| crystal | symmetry | theory | interband ε2 (3 eV) | interband ε2 (5 eV) |
|---|---|---|---|---|
| Zr3Mn2Fe | P4/mmm | DFT-r2SCAN | 14 | 9.9 |